hybrid DFT (HSE06) predicts that cesium tin chloride (CsSn$_2$Cl$_5$) (I4/mcm, No. 140) has a calculated bandgap of 3.9 eV.
DFT (r2SCAN) gives the (10$\bar{1}$0) surface of cobalt platinum silicide (Co$_2$PtSi$_6$) (P$\bar{3}$m1, No. 164) (6.6 Å film) a calculated bandgap of 0.0 eV.
HSE06@PBE gives GaAlS3 (C2/m) a calculated bandgap of 1.8 eV.
DFT (r2SCAN) predicts that lanthanum scandium titanium oxide (La$_2$ScTiO$_6$) (I4/m, No. 87) has a calculated bandgap of 0.0 eV.